{"compound": "titanium monosilicide (TiSi)", "system": "(010)-cut slab, about 8 Å thick", "method": "r²SCAN", "work function [eV]": 3.55}
{"compound": "(0001) alpha-zirconium surface", "space_group": "P63/mmc, no. 194", "system": "10.3 Å film", "method": "PBEsol", "surface energy [J/m2]": 1.78, "measured": "Zr (α (hcp), P63/mmc): mean surface energy = 1.9 J/m²"}
{"compound": "Mn2FeGe", "space_group": "Ama2, no. 40", "method": "LDA", "density of states within about 0.2 eV of the Fermi level [states/eV per atom]": 0.884, "spin polarisation near the Fermi level [%]": 17.98, "largest spin moment on one atom [μB]": 2.025}
{"compound": "TaWS2Se2", "space_group": "P3m1, no. 156", "method": "TPSS", "density of states within about 0.4 eV of the Fermi level [states/eV per atom]": 0.362}
{"compound": "CuNi3Al4", "space_group": "Im-3m, no. 229", "method": "PBE", "bulk modulus [GPa]": 150}
{"compound": "InAl2Sb3", "space_group": "P3m1", "system": "neutral In-on-Sb antisite (next to 3 Al and 1 In), 24-atom cell, from the pure elements", "method": "MACE-MPA-0 (machine-learned potential)", "defect formation energy [eV]": 1.20}
{"compound": "(101) tetragonal thallium indium diselenide surface", "space_group": "I4/mcm, no. 140", "system": "5.2 Å film", "method": "PET-OMat-S (machine-learned potential)", "surface energy [J/m2]": 0.12}
{"compound": "Li4SO3", "space_group": "P3m1, no. 156", "method": "r²SCAN", "remark": "doubtful: the gap is so narrow that the bands may be inverted", "hole mass (harmonic mean over directions) [m_e]": 0.715}
{"compound": "(001) diamond cubic silicon surface", "system": "15.0 Å film, hydrogen-capped", "method": "PBE", "distance between the film's outermost nuclei other than H [Å]": 13.62, "shortest distance between two atoms other than H [Å]": 2.356}
{"compound": "(11-20) Ga2Al3As4Sb surface", "space_group": "R3m, no. 160", "system": "8.3 Å film", "method": "PBE", "computed smallest direct gap [eV]": 1.329}
{"compound": "Sc2Ge2S5", "space_group": "P-3m1, no. 164", "system": "2D slab, 2 layers", "method": "HSE03", "ionization energy [eV]": 6.15}
{"compound": "CaCdZn2Br8", "space_group": "P-1, no. 2", "method": "RPBE+D3", "remark": "doubtful: it includes the strain energy of another functional's geometry", "energy of mixing from CdZnBr4 and CaZnBr4 in the C2/m structure [meV/atom]": -2.543}